DFT results

In experiments on unstrained TiO2 (rutile, P42/mnm), the smallest direct gap is 3.2 eV. According to HSEsol, rutile (TiO2) (+1.2% biaxial strain in the (110) plane) has a computed lowest direct bandgap of 3.183 eV. At the DFT (PBE) level, a sheet of ZrTiS2Se2 (+2% uniaxial strain in its plane, at right angles to a shortest lattice vector, other dimensions held) shows a computed lowest direct bandgap of 0.150 eV. At the DFT (PBEsol) level, La2ZnHfO6 (Fm-3m) shows a computed lowest direct bandgap of 2.304 eV. When BaTiO3 (Pm-3m) is measured, the band gap is 3.41 eV (thermal gap from high-temperature equilibrium conductivity (above 600 C), conductivity minimum vs PO2). According to GLLB-SC, cubic BaTiO3 has a computed lowest direct bandgap of 3.813 eV. At the DFT (PBEsol) level, Li3AsO4 (Pmn21) shows a computed lowest direct bandgap of 4.373 eV. According to SCAN, HfGeTi2O8 (Pmm2) (-3% biaxial strain in the (001) plane) has a computed lowest direct bandgap of 3.459 eV. According to B3LYP, ZnSiN2 (P3m1) has a computed lowest direct bandgap of 2.344 eV. Experiment gives Bi2SeTe2 (R-3m) a band gap of 0.3 eV (n-type). At the DFT (r2SCAN) level, Bi2SeTe2 (Cm) shows a computed lowest direct bandgap of 0.445 eV. At the r²SCAN0 level, Sn3TiS4Se4 (P3m1) shows a computed lowest direct bandgap of 1.944 eV. According to DFT (LDA), HfGeSi2O8 (Pm) has a computed lowest direct bandgap of 1.956 eV. According to DFT (LDA), a 2D sheet of InS (on the lattice of InSe) has a computed lowest direct bandgap of 0.997 eV. At the r²SCAN+rVV10 level, Ca2Bi2Se5 (P-3m1) (on the lattice of Pb2Bi2Se5) shows a computed lowest direct bandgap of 1.176 eV. At the GLLB-SC level, NaMgAs (P4/nmm) (+1.5% uniaxial strain along [001]) shows a computed lowest direct bandgap of 2.533 eV. According to GW (G0W0 from PBE), LaYO3 (P3m1) (at 20 GPa) has a computed lowest direct bandgap of 5.922 eV. At the DFT (PBE) level, BAlN2 (Cm) shows a computed lowest direct bandgap of 4.433 eV. At the hybrid DFT (HSE06) level, Ba2CeSnO6 (P4/mmm) shows a computed lowest direct bandgap of 4.315 eV.